Crystal & Symmetry & Case & Theory & Result \\
\hline
BaSr2ZrAl2O9 & P-3m1 & -0.5% biaxial strain in the (0001) plane & r2SCAN & lattice constant a 5.547 angstrom; c 6.879 angstrom; volumetric mass density 5.451 g/cm^3; average nearest-neighbor distance ⟨dNN⟩ 2.087 angstrom; distance from zirconium to the closest atom in its first coordination shell 2.071 angstrom; d_max from Zr to its first coordination shell 2.071 angstrom \\
HfZr3O8 & No. 121 & - & PBEsol & lowest optical-branch frequency at the BZ center (negative for an imaginary mode) 83.97 cm^-1; average lattice thermal conductivity at room temperature 3.742 W/m·K; κ_lat ⊥ c at room temperature 4.028 W/m·K; κph ∥ c at room temperature 3.171 W/m·K; mean phonon thermal conductivity κph at room temperature, excluding phonon-isotope scattering 3.748 W/m·K \\